First-principles data

According to r2SCAN, SnPdGd [P-62m, #189] has a ΔHf of -0.95 eV/atom. According to HSE06, HgK2SiSe4 [I-42m, #121] has a mean atomic volume of 28.1 Å³ per atom. At the PBEsol level, CuCrTe2 [R-3m] shows a mean atomic volume of 26.1 Å³ per atom. According to PBEsol, Ti5In4 [I4/mmm] (+6.75% shear strain between [100] and [001]) has a N(E) within ~0.2 eV of EF of 0.855 states/eV per atom, an elastic strain energy of 18.89 meV atom⁻¹ and a shear stress τ of 4.729 GPa.